Compound	Space group	System	Functional	Remark	Result
InP	F-43m, #216	Ge on In's site at the In core of the perfect 60° dislocation, Burgers vector 1/2⟨110⟩, line along ⟨110⟩, glide plane (111), core structure: glide set, with a 5/7 ring and a single period, one defect per 16.7 Å of line	r2SCAN	-	distance from Ge to its nearest atom (in the bulk, charge +1) 2.38 Å; Löwdin charge of Ge (in the bulk, charge +1) 0.35 e
additional germanium atom in an amorphous Si-rich SiN:H matrix with 13 atomic percent hydrogen	-	charge +2, mean over cells' lowest sites	r2SCAN	this method missed its lab check; the glass is a bond-switching model	distance from Ge to its nearest atom 1.83 Å